With harmonic transition-state theory on optB88-vdW//rev-vdW-DF2, we obtain for the reaction SiH3CH3* → SiH2CH3* + H* on Si-terminated tetragonal MoSi2(112) precovered with 6.5 Br per nm² (1.24 nm² cell) (remark: the same calculation in rev-vdW-DF2 missed its lab check on clean surfaces' barriers; the surface itself rearranges; the layer rearranges into a higher form than its reference, and a lower one may exist; the layer has a lower arrangement that the search missed) a common logarithm of the rate constant of the back reaction in s⁻¹ per site, at 300 °C and unit coverages of 1.4.
With harmonic transition-state theory on rev-vdW-DF2, we obtain for the reaction SiH2I2* → SiH2I* + I* on Si-terminated PtSi(011) (axes b < a < c) precovered with 17.7 Pt per nm² (lateral cell area: 1.58 nm²) (remark: this method missed its lab check on clean surfaces' barriers; the surface itself rearranges; an adsorbed state may be short-lived; the saddle is mainly another motion than the bond's breaking; further bonds break past the saddle) a common logarithm of the rate constant of the back reaction in s⁻¹ per site, at 300 °C and unit coverages of -2.3.